| Formula | Space group | Functional | Remark | net magnetization [μ_B/atom] |
|---|---|---|---|---|
| rhombohedral Ni₄Zn₃O₈ | R-3m, rhombohedral | r2SCAN+U | - | 0.00 |
| scheelite-type silver perrhenate | - | r2SCANh | - | 0.00 |
| tetragonal ZnTi₂H₂ | I4/mmm, tetragonal | r2SCAN+D3 | - | 0.07 |
| W2RuB | Cmcm | r²SCAN | - | 0.00 |
| trigonal Ti₃Cl₂ | P-3m1, trigonal | rev-vdW-DF2 | - | 0.00 |
| CsAg2Sb2 | P4/mmm | r²SCAN | - | 0.00 |
| rhombohedral uranium monoxide | R-3m, rhombohedral | r²SCAN | - | 1.07 |
| triclinic CrMn₃O₆ | P1, triclinic | r2SCAN+U | the magnetic order is undecided | 0.00 |
| orthorhombic CrK₂Se₂ | Immm, orthorhombic | GGA-PBE | - | 0.00 |
| NaTe | I4/mcm | r²SCAN | - | 0.00 |
| hexagonal GaMn₆HfGe₅ | P6mm, hexagonal | r²SCAN | - | 0.00 |
| Sc2SnC | P63/mmc | r²SCAN | - | 0.00 |
| tetragonal In₆Pd₃Rh₂ | P4/mmm, tetragonal | GGA-PBE | - | 0.00 |
| rhombohedral zinc phosphorus triselenide | R-3, rhombohedral | r²SCAN | - | 0.00 |
| hexagonal MgPbCaCl₆ | P-6, hexagonal | r2SCAN+rVV10 | - | 0.00 |
| (SOCl2)2(Cl2) | P-1 | r2SCAN+rVV10 | - | 0.00 |
| tetragonal FeTa₄P | P4/nbm, tetragonal | r²SCAN | - | 0.00 |
| orthorhombic palladium chloride | Cmcm, orthorhombic | r2SCAN+rVV10 | - | 0.00 |
| trigonal TiCr₂MnS₆ | P-31m, trigonal | r2SCAN+rVV10 | - | 0.00 |
| K4Au5Sn | C2/m | r²SCAN | - | 0.00 |
| Tl7Ni2F11 | I4/mmm | r2SCAN+U | - | 0.00 |
| tetragonal Ni₈Nb | I4/mmm, tetragonal | GGA-PBE | - | 0.14 |
| hexagonal europium(II) telluride | P6₃/mmc, hexagonal | GGA-PBE | - | 3.50 |
| rhombohedral Y₃Fe₂O₁₂B₃ | R3, rhombohedral | r2SCAN+U | - | 0.00 |